Simulation summary

crystal & symmetry & system & theory & remark & result & expt. \\
\hline
TiVC & Cm & - & LAK & - & volume 12.2 Å³ per atom & - \\
Pd$_{3}$Cu & Pmmm & - & PBEsol & - & resistivity at 300 K 13.8 μΩ cm & - \\
Na$_{2}$MnO$_{2}$ & P-3m1 & - & TASK & - & density of states within about 0.2 eV of the Fermi level 0.385 states/eV per atom; spin polarisation near the Fermi level 82.49 %; largest spin moment on one atom 4.132 μB & - \\
Co$_{2}$ZnSn & Fm-3m & - & PBEsol & - & energy of formation -0.06 eV per atom & - \\
Ta$_{2}$Nb$_{2}$CN & P3m1 & (0001) in-plane biaxial strain of -2% & PBEsol & without LO-TO splitting & top optical phonon 674 cm⁻¹ & - \\
ScRhGa & P-6m2 & - & PET-MAD-S 1.6 (machine-learned potential) & - & energy of formation -0.88 eV per atom & - \\
zinc-blende beryllium telluride & - & [110]–[001] shear strain: +4.5% & DD-RSH-CAM & - & computed band gap 2.70 eV & unstrained BeTe (F-43m): band gap 2.8 eV (indirect) \\
TiAlSi & Cmcm & in the unit cell of TiGaSi & r²SCAN & - & mean distance to the nearest neighbour 2.569 Å; mean distance from the Al site to its 12 nearest neighbours 2.833 Å & - \\